1. 1T-PdSe2: r2SCAN+D3(BJ) lowest ω_opt(Γ) (< 0 if imaginary) 125.2 cm-1